GW (G₀W₀@PBE) predicts that BaAlGeH (space group P3m1) (uniaxial strain ∥ [0001]: +1.6%) (remark: doubtful: the step to a band edge, which was taken from another method's bands, may not hold here) has a theoretical bandgap of 1.18 eV.

HSE06@PBE gives GaAl2SbAs2 (space group I-4m2) a theoretical bandgap of 1.64 eV.

HSE06 predicts that HfSiC2 (space group R3m) (+2.4% biaxial strain in the (0001) plane, other dimensions held) has a theoretical bandgap of 2.11 eV.

r2SCAN predicts that TiWAlC (space group P-6m2) has a theoretical bandgap of 0.00 eV.

PBE0 gives zincblende cadmium sulfide a theoretical bandgap of 2.83 eV. Experiment gives CdS (F-43m) a band gap of 2.42 eV (sphalerite, 298 K).

PBEsol predicts that Nb2TaRu3 (space group P4/mmm) has a theoretical bandgap of 0.00 eV.

r2SCAN gives gold(I) sulfide (space group Pn-3m) (+2% (001) biaxial strain, out-of-plane dimension fixed) a theoretical bandgap of 2.21 eV.

GFN1-xTB (tight binding) gives cubic BAs (space group F-43m) (+0.8% uniaxial strain along [001]) a theoretical bandgap of 1.21 eV. Measurements on unstrained BAs (zincblende, F-43m) find a band gap of 1.82 eV.

GLLB-SC predicts that sodium hexafluoroantimonate (space group Fm-3m) (at 10 GPa) has a theoretical bandgap of 10.07 eV.

PBE+D3(BJ) predicts that zinc silicon nitride (space group P3m1) (+2% (0001) biaxial strain, out-of-plane dimension fixed) has a theoretical bandgap of 0.73 eV.

GW (G₀W₀@PBE) gives cubic diamond (carbon) (at 12 GPa) a theoretical bandgap of 5.56 eV. Measurements on C (diamond, Fd-3m) at ambient pressure find a band gap of 5.4 eV (300 K).

PBEsol predicts that AgSb (space group P-6m2) has a theoretical bandgap of 0.00 eV.

GW (G₀W₀@PBE) predicts that brucite (MgH2O2) has a theoretical bandgap of 7.47 eV.

r2SCAN+SOC gives MoC2 (space group P6/mmm) (in the MoB2 lattice) a theoretical bandgap of 0.00 eV.

HSE06 predicts that KLiSe (space group P4/nmm) (+1.5% (110) biaxial strain) has a theoretical bandgap of 3.54 eV.

GW (G₀W₀@PBE) gives zinc-blende BeSe (space group F-43m) (-2.25% biaxial strain in the (001) plane, other dimensions held) a theoretical bandgap of 3.60 eV. Experiment gives unstrained BeSe (adamantine, F-43m) a band gap of 4.3 eV (300 K).